cubic ScCo4Ru in F-43m by r²SCAN => incompressibility 187 GPa
tetragonal TlMnSeF2 in P4/mmm by r²SCAN => unscreened Drude ħω_p 5.13 eV, minimum Drude plasma frequency over polarization directions 0.15 eV, first (lowest) plasmon energy 3.62 eV, onset of interband transitions 0.75 eV, extent of the optically clear region above the plasmon energy 0.00 eV, total solar absorptance of an opaque surface 49 %